Computed values

the reaction Ir(MeCp)(cod)* + O* → Ir(cyclo[CCH2CH2CHCHCH2CH2CH])(MeCp)* + OH* on Ir(100), cod: 1,5-cyclooctadiene by optB88-vdW//rev-vdW-DF2 (remark: the same calculation in rev-vdW-DF2 missed its lab check; a lower path, on which other bonds change too, may exist) -> activation barrier from the separately adsorbed reactants 0.64 eV